Calculated properties

* IrCo4Al5 in Cmmm, (010) surface, 10.1 Å film: DFT-r2SCAN density of states within about 0.2 eV of the Fermi energy 0.544 states/eV per atom
* (100) CdHg2Zn2Te5 surface in C2, 10.0 Å thin film: DFT-HSE06 computed min. direct gap 2.081 eV